| compound | symmetry | system | functional | remark | result |
|---|---|---|---|---|---|
| copper titanium telluride Cu$_2$TiTe$_3$ | - | isolated sheet | PBEsol+SOC | - | electronic DOS in a window of about ±0.4 eV centered on the Fermi energy 0.324 states/eV per atom |
| zinc carbide ZnC | P-3m1, #164 | - | rVV10 | doubtful | electronic DOS in a window of about ±0.4 eV centered on the Fermi energy 0.203 states/eV per atom |
| CsCl-type PdIn | - | - | HSE06 hybrid DFT | - | electronic DOS in a window of about ±0.4 eV centered on the Fermi energy 0.274 states/eV per atom |
| V9Se8 | P1 | Bi substituting for Se (site 2 of 8), 1 in 16 | AM05 | - | electronic DOS in a window of about ±0.4 eV centered on the Fermi energy 0.707 states/eV per atom |
| Co-Pd-Ni compound Co$_7$PdNi$_2$ | P3m1, #156 | Au dopant on a Ni site (site 1 of 2), 25% Au doping | r2SCAN meta-GGA | - | electronic DOS in a window of about ±0.4 eV centered on the Fermi energy 0.758 states/eV per atom; electron spin polarization in an energy window around E$_F$ -64.09 %; total magnetic moment per cell 28.38 Bohr magnetons; maximum site-projected spin moment 1.999 Bohr magnetons |
| rock-salt ScP | Fm-3m | neutral Sc vacancy, 32-atom cell | HSE06 hybrid DFT | - | electronic DOS in a window of about ±0.4 eV centered on the Fermi energy 0.180 states/eV per atom |
| L12 Pt3Sn | Pm-3m | Be substituting for Sn, 1 in 8 | DFT (PBEsol) | - | electronic DOS in a window of about ±0.4 eV centered on the Fermi energy 0.404 states/eV per atom |
| Ba-Ca-Mg-Au compound BaCaMgAu$_2$ | I-4m2, #119 | Cd dopant on a Mg site, 1/5 substitution | AM05 | - | electronic DOS in a window of about ±0.4 eV centered on the Fermi energy 0.620 states/eV per atom |
| TiTa3Mo4 | P4/mmm | - | BEEF-vdW | - | electronic DOS in a window of about ±0.4 eV centered on the Fermi energy 1.060 states/eV per atom |
| Mg-Rh-Al compound Mg$_2$RhAl$_3$ | R-3m, #166 | Co dopant on a Rh site, 1/4 substitution | MS-PBEl | - | electronic DOS in a window of about ±0.4 eV centered on the Fermi energy 0.364 states/eV per atom |
| Pd$_8$As$_2$P | P-1, #2 | - | DFT (PBEsol) | - | electronic DOS in a window of about ±0.4 eV centered on the Fermi energy 0.354 states/eV per atom |
| Rb5Hg19 | I4/m | neutral Rb vacancy (17-fold site), 24-atom cell | DFT (PBEsol) | - | electronic DOS in a window of about ±0.4 eV centered on the Fermi energy 0.335 states/eV per atom |
| PtTa$_2$S$_4$Se$_2$ | - | Cl dopant on a Se site in a sheet, 1/10 substitution | DFT-LDA | - | electronic DOS in a window of about ±0.4 eV centered on the Fermi energy 0.150 states/eV per atom |
| Co-Au-In compound CoAu$_5$In$_2$ | Pm, #6 | - | DFT (PBEsol) | - | electronic DOS in a window of about ±0.4 eV centered on the Fermi energy 0.612 states/eV per atom; electron spin polarization in an energy window around E$_F$ -44.28 %; maximum site-projected spin moment 1.355 Bohr magnetons |
| Zr$_3$SeTe$_5$ | P3m1, #156 | neutral H in an interstitial position, 36-atom supercell | rVV10 | - | electronic DOS in a window of about ±0.4 eV centered on the Fermi energy 0.307 states/eV per atom |
| La$_2$Ni$_2$GeSi | P4mm, #99 | neutral Ni-on-Ge antisite, 24-atom supercell | rev-vdW-DF2 | - | electronic DOS in a window of about ±0.4 eV centered on the Fermi energy 0.843 states/eV per atom |